First-principles data

We ran r2SCAN on a freestanding 0.8-nm-thick (0001)-oriented thin film of MoP (No. 187) (5 atomic layers, both faces Mo-terminated, with 5.5 H atoms/nm² adsorbed in an ordered layer on the top face) (remark: not checked against measurements; magnetic here, unlike the bulk, perhaps spuriously) and found that its energy of adsorption per hydrogen atom from 1/2 H2, negative when bound, neglecting zero-point vibrations is -0.93 eV.

We ran PBEsol on rescaled r²SCAN geometries on a freestanding 0.59-nm-thick (101)-oriented thin film of MoSi2 (No. 139) (6 atomic layers, both faces Si-terminated and cut 0.99 Å above the next Mo layer, with 7.4 H atoms/nm² adsorbed in an ordered layer on the top face) (remark: not checked against measurements) and found that its energy of adsorption per hydrogen atom from 1/2 H2, negative when bound, neglecting zero-point vibrations is -0.66 eV.

We ran r2SCAN on a freestanding 0.68-nm-thick (110)-oriented thin film of Ir (No. 225) (5 atomic layers, with 9.5 H atoms/nm² adsorbed in an ordered layer on the top face) (remark: not checked against measurements; magnetic here, unlike the bulk, perhaps spuriously) and found that its energy of adsorption per hydrogen atom from 1/2 H2, negative when bound, neglecting zero-point vibrations is -0.58 eV.

When a free-standing 1.77 nm thick (001) film of NbAs (I41md) (12 atomic layers, unlike faces with the top one Nb-terminated, with 8.3 H atoms/nm² adsorbed in an ordered layer on the top face) is calculated with r2SCAN (remark: not checked against measurements; magnetic here, unlike the bulk, perhaps spuriously), the energy of adsorption per hydrogen atom from 1/2 H2, negative when bound, neglecting zero-point vibrations is -0.70 eV.

We ran RPBE on rescaled r²SCAN geometries on a freestanding 1.76-nm-thick (111)-oriented thin film of Rh (No. 225) (8 atomic layers, with 8 H atoms/nm² adsorbed in an ordered layer on the top face) (remark: not checked against measurements; for the clean film: the relaxation wasn't fully converged) and found that its energy of adsorption per hydrogen atom from 1/2 H2, negative when bound, neglecting zero-point vibrations is -0.37 eV.